r2SCAN run on interstitial hydrogen at the (112)/[11̄0] symmetric tilt boundary in MoSi₂ (C11b structure), one impurity atom per 0.82 nm² (remark: not checked against measurements) finished: segregation energy at the most stable site, relative to an interstitial site in bulk MoSi₂ (negative = favourable) = -0.95 eV